monoclinic Ga2O3, Pb(Ga), octahedrally coordinated Ga site, q = +1, defect density 1e20 cm⁻³, without phonon-carrier scattering by r2SCAN + T-matrix and Boltzmann transport (remark: this method missed its lab check on dopants that give free carriers; the longest shear waves are probably too slow) → mean inverse phonon lifetime at 1 THz from the defect mass difference alone 0.38 ns⁻¹
aqueous [Cd(C6H4O2)(OH)(H2O)]⁻ ion, roughly tetrahedral, singlet, ligand bound by 2 phenolic O; ligand, in any protonation state: catecholate by ωB97M-V/SMD//B3LYP-D4 with no outer waters → lowest Wiberg bond order from Cd to the ligand's phenolic O 0.15, highest Wiberg bond order from Cd to the ligand's phenolic O 0.20, Wiberg bond order of the Cd–hydroxide bond 0.32, Wiberg bond index between cadmium and the aqua ligand 0.04
diamond cubic Si [#227], Zn(Si), charge q = 0, 2S = 2 by PBEsol (partly with r2SCAN force constants) + T-matrix (remark: not checked against measurements; leaves out scattering by the defect's spin or reorientation; rough, as its electronic state depends on the k-points) → lowest frequency of resonant phonon scattering, identified from phase shifts, sharp or broad 2.6 THz
α-quartz GeO2, Y(Ge)-F(O), charge -1, spin 1/2, about C1 symmetry, nucleus: Ge with 3 O at 1.77 to 1.79 Å, with the most spin by HSE06 (remark: this charge is never the stable one) → ⁷³Ge quadrupolar coupling constant 22.8 MHz, EFG asymmetry parameter η 0.81, net spin within the atom's Voronoi cell 0.471 electrons, PAW-sphere s spin population of the atom 0.180 electrons, p-orbital spin population in the atom's PAW sphere 0.144 electrons, d-orbital spin population in the atom's PAW sphere 0.011 electrons
reaction TiI4* → TiI3* + I* on Al-terminated γ-TiAl(110) precovered with 3.7 CH3CH(CH2)CH3 per nm², simulation cell of 1.37 nm² in the surface plane by optB88-vdW//rev-vdW-DF2 (remark: the same calculation in rev-vdW-DF2 missed its lab check on clean surfaces' barriers; the surface itself rearranges; an adsorbed state may be short-lived; the layer rearranges into a higher form than its reference, and a lower one may exist; may include a further rebuilding of the surface; DFT didn't follow the whole path) → activation energy from the adsorbed reactant 1.56 eV
clean Ge(100)-p(2×2) with buckled dimers, reaction Ti(NMe2)3* → Ti(NMe2)2* + NMe2* (further dissociation; following Ti(NMe2)4 → Ti(NMe2)3* + NMe2*; the grafted Ti is bonded to one Ge of the surface), 1.28 nm² slab cell by r2SCAN+rVV10 (remark: the reference surface isn't in its lowest form) → ZPE contribution to the activation energy -0.11 eV, ΔZPE of reaction -0.07 eV
amorphous In2O3, O atom (bonded to 3 In; 2.96 Å from the defect) at interstitial H (charge -1; as H on metal; nearest metals In at 1.9 Å, In at 2.0 Å, In at 2.9 Å, In at 3.3 Å and In at 3.4 Å) by HSE06 on r2SCAN geometries (remark: such values missed their lab check; a learned potential made the glass; the structure isn't a minimum in HSE06; usually not the lowest form at this charge) → ¹⁷O quadrupolar coupling constant C_Q 5.47 MHz
wurtzite AlN [P63mc], Ge on Al's site next to O on N's site, charge +1, spin 1/2, about Cs symmetry, nucleus: N with 1 Ge at 1.89 Å and 3 Al at 1.90 to 1.93 Å, 1.89 Å from the atom with the most spin, mean of 2 alike by r2SCAN on HSE06 geometries (remark: this charge is never the stable one; in a test radical the isotropic part was over 25% off the all-electron value) → isotropic part of the nitrogen-14 hyperfine tensor 27.5 MHz, ¹⁴N dipolar HFCC A_dip (A∥ = A_iso + 2A_dip) 4.59 MHz
SiH4* → SiH3* + H* step on the (111) facet of Rh precovered with 1.3 hfac per nm², 1.57 nm² cell, hfac: hexafluoroacetylacetonate by harmonic transition-state theory on optB88-vdW//rev-vdW-DF2 (remark: the same calculation in rev-vdW-DF2 missed its lab check on clean surfaces' barriers; no saddle, as the path falls straight to the products; further bonds break past the saddle) → log10 of the reverse rate constant in s⁻¹ at 300 °C, per site at unit coverages -7.0, log10 of the probability of reaction per impinging gas molecule at 300 °C, provided the layer does not block it -0.1
(0001)-oriented α-Al2O3 with its surface hydroxylated to 15.3 bridging OH per nm², C atom (in a molecule with no bond to the surface; bonded to 2 H, N and C; one of 4 alike) of intact adsorbed Hf(NEtMe)4, adsorbed at an areal density of 0.73/nm² by r2SCAN ΔSCF on r2SCAN+rVV10 geometries (remark: its lab check passed, but had no case like this) → C 1s BE (vs. E_vac of the adsorbate-free surface, one-point calibration to experiment) 290.09 eV
the reaction Si3H8* → SiH3SiH2SiH2* + H* on Si-terminated PtSi(011) (axes b < a < c) precovered with 15.8 Si per nm², 1.58 nm² cell by r2SCAN+rVV10//rev-vdW-DF2 (remark: the same calculation in rev-vdW-DF2 missed its lab check on clean surfaces' barriers; the surface itself rearranges; the layer rearranges into a lower form than its reference; an adsorbed state may be short-lived; the search may have missed a lower arrangement of the layer) → reverse activation barrier from the separately adsorbed products 2.04 eV
SiO2(101) (α-cristobalite, 4.9 single silanols/nm²), band of the symmetric Mo-Cl stretch of Cl bonded to Mo (one mode per cell) at the reacting site after the step O-MoCl4* + N2H4 → O-MoCl3(NHNH2)* + HCl (earlier: MoCl5 binds at O-H and loses Cl as HCl), lateral cell size 1.6 nm² by r2SCAN+rVV10 (remark: the product may have lower forms) → d_avg of the bonds involved in the stretching mode 2.281 Å, bond-parallel Cartesian force constant k_∥ between the two bonded atoms 13.2 eV/Å²
aqueous oxidation of the Si-B bond of SiH2(OH)-BH3⁻ (a cluster model of boron-doped silicon) by H2O2 with HF, 3 more explicit waters, c(etchant) = 1 mol/L, etchant preassembled, oxidation in one step by ωB97M-V/SMD//B3LYP-D4 (remark: this method missed its lab check) → ΔG of the reactant complex vs. separated reactants (25 °C) 14.3 kJ/mol, Gibbs energy ΔG of the post-reactive complex relative to the reactants at infinite separation (25 °C) -474.6 kJ/mol
sphalerite-type ZnS(110) with a 2:1 mix of molecular and dissociated (SH + H) H2S, totaling one molecule per surface Zn, band of the S-H stretch of weakly hydrogen-bonded SH2 bonded to Zn (the higher in wavenumber of 2 such; one mode per cell) at the reacting site before the step S-H* + MoO2Cl2 → S-MoO2Cl* + HCl, lateral cell size 1.2 nm² by PBEsol → d_avg of the bonds involved in the stretching mode 1.391 Å
zinc substituting for hafnium near the interface of amorphous HfO2 on amorphous InGaZnO4, 0.5 Å deep into the amorphous HfO2 from interface 2, 8-fold coordinated by O, Fermi level at a-InGaZnO4 VBM, hcp Zn and hcp Hf as references by HISS (remark: one site in one model; includes a wider rearrangement of the stack; not converged with the cell's size; a hybrid's energy for a metal is a doubtful reference; not checked against measurements) → defect formation energy in charge state +2 6.12 eV, defect formation energy in charge state +1 8.27 eV
monoclinic HfO2 [#14], H(i)-W(Hf), charge +1, spin 1, about C1 symmetry, nucleus: Hf with 7 O at 2.03 to 2.27 Å, 3.45 Å from the atom with the most spin by r2SCAN on HSE06 geometries → net spin within the atom's Voronoi cell 0.004 electrons